Calculated properties

Within LAK on r2SCAN geometries, an O atom (bonded to 2 In, 1 Ga and 1 Zn; 3.71 Å from the defect) at interstitial H (charge +1; as a hydroxyl; nearest metals In at 2.6 Å, In at 2.6 Å, In at 2.9 Å, Ga at 3.1 Å and In at 3.1 Å) in amorphous InGaZnO4 of low density (5.24 g/cm³) (remark: such values missed their lab check; a learned potential made the glass) is found to have a C_Q (e²qQ/h) of ¹⁷O of -1.90 MHz.